DFT results

Formula	Case	Theory	Remark	Result
wurtzite-type GaN with beryllium substituted on 8.33% and silicon on 8.33% of the cation sites	zero stress, one Ga40Be4Si4N48 special quasirandom structure (SQS), single-domain	LDA	not checked against measurements	C11 376 GPa; C12 137 GPa; C13 99 GPa; C33 409 GPa; C44 100 GPa
P in place of one Si atom 5.0 Å below the Ni/Si-terminated NiSi(010) surface	axes b < a < c	RPBE on rescaled rev-vdW-DF2 geometries	the same calculation in rev-vdW-DF2 missed its lab check on pure metals	E_form(P_Si) with respect to PH3(g) − 3/2 H2(g) and solid Si 0.30 eV
gaseous CH2Br⁻	singlet, anion of: bromomethyl radical	ωB97X-D3(BJ)	-	distance between the central C atom and a coordinating H atom 1.106 Å; C–Br separation 2.081 Å; ∠Br–C–H 98 deg; hydrogen–carbon–hydrogen angle 104 deg
gaseous GaHI2⁺	doublet, cation of: hydridodiiodogallium	ωB97X-D3(BJ)	-	Hirshfeld charge on Ga 0.54 e; Hirshfeld charge on H -0.01 e; charge on each iodine atom by Hirshfeld partitioning 0.23 e; Hirshfeld spin population on the Ga atom 0.01; Hirshfeld spin population on the H atom 0.00; integrated spin density on each I atom (Hirshfeld partitioning) 0.50
cubic zinc-blende ZnO with 4.17% of the cations substituted by Na and 4.17% by Sc	zero pressure, one Zn44Na2Sc2O48 SQS	r2SCAN+rVV10	not checked against measurements	total energy difference with respect to the wurtzite phase 31.0 meV per formula unit
α-GaN	gold-for-gallium substitution, ground-state structure at each charge state q	HSE06	not checked against measurements	algebraically smallest eigenvalue of Pij, the elastic dipole tensor, in the 0 charge state (positive if the crystal expands) 6.7 eV; middle principal value of the elastic dipole tensor Pij at q = 0 (positive = expands the crystal) 7.3 eV; maximum eigenvalue of the elastic dipole tensor Pij for q = 0 (positive = expansive) 14.5 eV
β-Si3N4(0001) with 6.0 Cl and 6.0 NH per nm²	reaction aniline → NHPh* + H* (by N-H scission, opening one of the surface's Si-N bonds), 1.50 nm² cell	HSE06-D3(BJ)//r2SCAN+rVV10	r2SCAN+rVV10 missed its lab check on barriers; a higher saddle may lie on the way	barrier height measured from the adsorbed state 2.79 eV; transition-state energy referenced to the reactants at infinite separation 2.33 eV
gas-phase dissociative ionization e⁻ + CoCl2(NHMe2) → CoCl(NHMe2) + Cl⁺ + 2 e⁻	-	r2SCAN-D4//ωB97X-D3(BJ)	not checked against measurements	0 K thermochemical threshold energy 16.80 eV